Calculated properties

Task: estimate the ωB97X-D3(BJ) result for the reactant complex of the gas-phase protolysis ScBr2Cl + HCl → ScBrCl2 + HBr (singlet).
Answer: Sc-Br distance (bond that the reaction breaks) 2.45 Å, Sc-Br Mayer bond order (bond that the reaction breaks) 1.00, H-Cl distance (bond that the reaction breaks) 1.30 Å, H-Cl Mayer bond order (bond that the reaction breaks) 0.91, Sc-Cl distance (bond that the reaction forms) 2.64 Å and Sc-Cl Mayer bond order (bond that the reaction forms) 0.39